- conversion of HF and Cd(OH)(TeH)(H2O)2 to CdF(OH)(H2O)2 and TeH2 in an aqueous medium, undissociated solutes at 1 mol L⁻¹ in pure water, no explicit solvent molecules: ωB97M-V/SMD//B3LYP-D4 (remark: checked against only a few measurements; the continuum hydrates HF too weakly) ΔrG(25 °C) 54.8 kJ mol⁻¹, Eel(products) − Eel(reactants) 67.6 kJ mol⁻¹
- aq. reaction forming SiF4 plus Al(OH)3(H2O) from HF plus SiF3(OAl(OH)2(H2O)), undissociated solutes at 1 mol L⁻¹ in pure water, no explicit solvent molecules: r2SCAN-D4/SMD//B3LYP-D4 (remark: checked against only a few measurements; the continuum hydrates HF too weakly) ΔrG(25 °C) 12.5 kJ mol⁻¹
- conversion of HF and SiH2(OH)(SiH3) to SiHF(OH)(SiH3) and H2 in an aqueous medium, undissociated solutes at 1 mol L⁻¹ in pure water, no explicit solvent molecules: DLPNO-CCSD(T)/CBS//B3LYP-D4 plus ωB97M-V/SMD solvation (remark: checked against only a few measurements; the continuum hydrates HF too weakly) ΔrG(25 °C) -111.3 kJ mol⁻¹
- aqueous reaction C2H8O2Si2 (SMILES C[Si]1(C)O[SiH2]O1) + H2O → Si(OH)(CH3)2(OSiH2OH), undissociated solutes at 1 mol L⁻¹ in pure water, no explicit solvent molecules: PBE0-D3(BJ)/SMD//B3LYP-D4 (remark: checked against only a few measurements) ΔrG(25 °C) -77.4 kJ mol⁻¹
- aqueous reaction between SiF3(Ge(SiH3)3) and H2O yielding SiF3(OH) plus GeH(SiH3)3, undissociated solutes at 1 mol L⁻¹ in pure water, no explicit solvent molecules: DLPNO-CCSD(T)/CBS//B3LYP-D4 plus ωB97M-V/SMD solvation (remark: checked against only a few measurements) ΔrG(25 °C) -95.1 kJ mol⁻¹
- the aqueous reaction H2O2 + Cd(OH)(SeH)(H2O)2 → H2O + Cd(OH)(OSeH)(H2O)2, undissociated molecules at 1 mol/L in pure water, no explicit solvent: LC-ωPBE-D3(BJ)/SMD//B3LYP-D4 (remark: checked against only a few measurements) ΔrG(25 °C) -124.3 kJ mol⁻¹
- aqueous reaction CH3C(O)OOH + H10Si5 (SMILES [SiH2]1[SiH2][SiH2][SiH2][SiH2]1) → CH3COOH + H10OSi5 (SMILES O1[SiH2][SiH2][SiH2][SiH2][SiH2]1), undissociated solutes at 1 mol L⁻¹ in pure water, no explicit solvent molecules: ωB97M-V/C-PCM//B3LYP-D4 (remark: checked against only a few measurements) ΔrG(25 °C) -490.9 kJ mol⁻¹
- H3PO4 + Al(OH)2(NH2)(H2O) → NH3 + P(O)(OH)2(OAl(OH)2(H2O)) in aqueous solution, undissociated solutes at 1 mol L⁻¹ in pure water, no explicit solvent molecules: r2SCAN-D4/SMD//B3LYP-D4 (remark: checked against only a few measurements) ΔrG(25 °C) -13.1 kJ mol⁻¹
- the aqueous reaction SiF3(SiH3) + HOCl → HCl + SiF3(OSiH3), undissociated molecules at 1 mol/L in pure water, no explicit solvent: DLPNO-CCSD(T)/CBS//B3LYP-D4 plus ωB97M-V/SMD solvation (remark: checked against only a few measurements) ΔrG(25 °C) -457.4 kJ mol⁻¹
- aqueous reaction H2O2 + H12OSi6 (SMILES O[SiH]1[SiH2][SiH2][SiH2][SiH2][SiH2]1) → H2O + H12O2Si6 (SMILES O[SiH]1O[SiH2][SiH2][SiH2][SiH2][SiH2]1), undissociated solutes at 1 mol L⁻¹ in pure water, no explicit solvent molecules: DLPNO-CCSD(T)/CBS//B3LYP-D4 plus ωB97M-V/SMD solvation (remark: checked against only a few measurements) ΔrG(25 °C) -521.2 kJ mol⁻¹
- conversion of HCl and Zn(OH)(SeH)(H2O)2 to ZnCl(OH)(H2O)2 and SeH2 in an aqueous medium, undissociated solutes at 1 mol L⁻¹ in pure water, no explicit solvent molecules: DLPNO-CCSD(T)/CBS//B3LYP-D4 plus ωB97M-V/SMD solvation (remark: checked against only a few measurements) ΔrG(25 °C) -40.6 kJ mol⁻¹
- conversion of SiH(CH3)3 and HF to SiF(CH3)3 and H2 in an aqueous medium, undissociated solutes at 1 mol L⁻¹ in pure water, no explicit solvent molecules: r2SCAN-D4/SMD//B3LYP-D4 (remark: checked against only a few measurements; the continuum hydrates HF too weakly) ΔrG(25 °C) -128.9 kJ mol⁻¹
- conversion of CH3C(O)OOH and SiH3(OH) to CH3COOH and SiH2(OH)2 in an aqueous medium, undissociated solutes at 1 mol L⁻¹ in pure water, no explicit solvent molecules: ωB97M-V/C-PCM//B3LYP-D4 (remark: checked against only a few measurements) ΔrG(25 °C) -440.5 kJ mol⁻¹
- conversion of H2O and GeF(OH)(GeH3)2 to GeH4 and GeF(OH)2(GeH3) in an aqueous medium, undissociated solutes at 1 mol L⁻¹ in pure water, no explicit solvent molecules: LC-ωPBE-D3(BJ)/SMD//B3LYP-D4 (remark: checked against only a few measurements) ΔrG(25 °C) -20.5 kJ mol⁻¹
- step [SiF3(SiH2BH3)]⁻ + H2O2 → [SiF3(OSiH2BH3)]⁻ + H2O in aqueous medium, undissociated solutes at 1 mol L⁻¹ in pure water, no explicit solvent molecules: r2SCAN-D4/SMD//B3LYP-D4 (remark: checked against only a few measurements) ΔrG(25 °C) -518.1 kJ mol⁻¹
- conversion of H2O and Hf(OH)3(NH2) to NH3 and Hf(OH)4 in an aqueous medium, undissociated solutes at 1 mol L⁻¹ in pure water, no explicit solvent molecules: DLPNO-CCSD(T)/CBS//B3LYP-D4 plus ωB97M-V/SMD solvation (remark: checked against only a few measurements) ΔrG(25 °C) -71.5 kJ mol⁻¹
- aq. reaction forming ZrF3(OOH) plus Si(OH)4 from H2O2 plus ZrF3(OSi(OH)3), undissociated solutes at 1 mol L⁻¹ in pure water, no explicit solvent molecules: LC-ωPBE-D3(BJ)/SMD//B3LYP-D4 (remark: checked against only a few measurements) ΔrG(25 °C) 7.4 kJ mol⁻¹
- aq. reaction forming SiF(OH)3 plus SiH(GeH3)(SiH3)2 from HF plus Si(OH)3(Si(GeH3)(SiH3)2), undissociated solutes at 1 mol L⁻¹ in pure water, no explicit solvent molecules: PBE0-D3(BJ)/SMD//B3LYP-D4 (remark: checked against only a few measurements; the continuum hydrates HF too weakly) ΔrG(25 °C) -128.3 kJ mol⁻¹
- the aqueous reaction H2O2 + Ga(OH)2(OGaCl2(H2O))(H2O) → GaCl2(OOH)(H2O) + Ga(OH)3(H2O), undissociated molecules at 1 mol/L in pure water, no explicit solvent: ωB97M-V/SMD//B3LYP-D4 (remark: checked against only a few measurements) ΔrG(25 °C) 52.2 kJ mol⁻¹, Eel(products) − Eel(reactants) 64.7 kJ mol⁻¹
- aqueous process yielding Si(OH)2(CH2NH2)(OP(O)(OH)2) + SiH3(OH) from Si(OH)2(OSiH3)(CH2NH2) + H3PO4, undissociated solutes at 1 mol L⁻¹ in pure water, no explicit solvent molecules: r2SCAN-D4/SMD//B3LYP-D4 (remark: checked against only a few measurements) ΔrG(25 °C) -57.5 kJ mol⁻¹